Simulation summary

TiVAs in P4/nmm, (100) surface, 8.9 Å film; r²SCAN; mean nearest-neighbour distance 2.529 Å; film thickness (nucleus to nucleus) 7.372 Å; minimum distance between any two atoms 2.457 Å
MgMoIr2 in #123, palladium at the iridium position (Pd_Ir), 1 out of 16; mBEEF; density of states within about 0.4 eV of the Fermi energy 0.531 states/eV per atom
MgZnSn2As4 in I-4, Bi substituting for Mg, 1 in 5; r²SCAN+SOC (remark: doubtful: it includes the strain energy of another functional's geometry); ΔE_sub 3.21 eV
Mo3VS6Se2 in #187, antimony at the sulfur position (Sb_S) (site 2 of 3), 1 out of 18; HSE06; density of states within about 0.4 eV of the Fermi energy 0.130 states/eV per atom; spin polarization around the Fermi energy -22.97 %; net spin magnetic moment per cell 3.746 Bohr magnetons; max. atomic spin moment ms 1.272 Bohr magnetons